DFT results

Task: estimate the HSE06 on r²SCAN+rVV10 geometries result for the zinc-blende phase of Al0.75Sc0.25N in which calcium substitutes for 2.08% of the cations and oxygen for 2.08% of the anions (zero stress, one Al35Sc12CaN47O special quasirandom structure (SQS)) (remark: not checked against measurements).
Answer: valence band top measured from that of the wurtzite phase, using anion alignment 0.13 eV and conduction band edge position relative to the wurtzite conduction band edge, aligned at the anions -0.72 eV

Task: estimate the HSE06 on r²SCAN+rVV10 geometries result for layered hexagonal (held flat) Zn0.67Mg0.33O with Se on 4.17% of the anion sites (stress-free, one quasi-random Zn32Mg16O46Se2 cell) (remark: not checked against measurements).
Answer: valence band top measured from that of the wurtzite phase, using anion alignment 0.29 eV and conduction band edge position relative to the wurtzite conduction band edge, aligned at the anions 0.09 eV

Task: estimate the HSE06 on r²SCAN+rVV10 geometries result for vacancy-compensated Ge-doped zinc-blende Zn0.67Mg0.33O (Ge on 4.17% and vacancies on 4.17% of cation sites) (zero stress, one Zn28Mg16Ge2O48 special quasirandom structure (SQS)) (remark: not checked against measurements).
Answer: valence band top measured from that of the wurtzite phase, using anion alignment 0.01 eV and conduction band edge position relative to the wurtzite conduction band edge, aligned at the anions -0.16 eV